{"formula": "BN", "sg": "F-43m", "case": "interstitial B, charge 0, spin 1/2, about C2v symmetry, nucleus: B with 4 N at 1.54 to 1.58 Å, 2.43 Å from the atom with the most spin, mean of 2 alike", "xc": "HSE", "remark": "in a test radical the isotropic part was over 25% off the all-electron value", "isotropic ¹¹B hyperfine coupling a [MHz]": 3.50, "axial ¹¹B hyperfine coupling b (A∥ = a + 2b) [MHz]": 1.07}
{"formula": "4H-silicon carbide", "case": "B(Si)-B(Si) pair, 4H polytype, charge -1, spin 1/2, on the hexagonal site of Si and the hexagonal site of Si, about C1 symmetry, nucleus: B with 3 C at 1.65 to 1.66 Å, part of the defect, 2.5 Å from the atom with the most spin", "xc": "r2SCAN on HSE06 geometries", "remark": "in a test radical the isotropic part was over 25% off the all-electron value", "isotropic ¹¹B hyperfine coupling a [MHz]": -4.59, "axial ¹¹B hyperfine coupling b (A∥ = a + 2b) [MHz]": 2.88}